First-principles data

According to hybrid DFT (HSE06), KPuO2 (R-3m) has a calculated energy band gap of 1.67 eV.